Task: estimate the HSE06 on r2SCAN geometries result for a Ga atom (bonded to 4 O at 1.83 to 1.91 Å) (the lower in coupling of 2 such) in a-InGaZnO4 at a low density of 5.24 g/cm³ (pristine structure from quench run 7) (remark: such values missed their lab check; a learned potential made the glass).
Answer: quadrupole coupling C_Q of ⁷¹Ga -16.1 MHz